{"formula": "distorted cubic TaN(100), bare", "case": "reaction Hf(NMe2)4 → C8H23HfN4* + H* (by C-H scission, with the H going to the surface's N; Hf(NMe2)4 = tetrakis(dimethylamido)hafnium), 1.54 nm² cell", "xc": "r2SCAN+rVV10", "remark": "the ideal slab's distortion is peculiar to this cell", "Bader charge of the reacting Ta atom at the transition state [e]": 1.82, "Bader charge of the reacting N atom at the transition state [e]": -1.73, "Bader charge of the reacting C atom at the transition state [e]": -0.07, "Bader charge of the reacting H atom at the transition state [e]": 0.35}